First-principles data

free-standing TiO$_{2}$ in the rutile structure (P42/mnm, (110) slab, thickness = 6 cation layers), 2×1 cell, bare, doped with 1 Si for Ti per 38 Å² cell, dopants in the second cation layer; PBEsol on r²SCAN+rVV10 geometries (remark: not checked against measurements); solution energy (taking up α-cristobalite and giving off rutile TiO2): 0.834 eV per Si; Δ(E$_{vac}$,near − E$_{vac}$,far) on doping (faces near to and far from the dopants): 0.09 eV